Calculated properties

We ran DFT-LDA on Y2Fe4Si3Ge in Amm2 (+1.2% biaxial strain in the (001) plane) and found that its calculated band gap is 0.0 eV. When aluminum niobate (AlNbO4) in Cmmm (-1% (100) biaxial strain) is calculated with DFT (PBEsol), the volume is 10 Å³ per atom. We ran HSE06 hybrid DFT on Tl2SrSnTe4 in I-42m and found that its lowest optical phonon at the zone centre (negative if imaginary) is 22.69 cm⁻¹. When InGa2P2As in P1 is calculated with OFR2 (remark: doubtful: it includes the strain energy of another functional's geometry), the energy of formation is -0.4 eV per atom.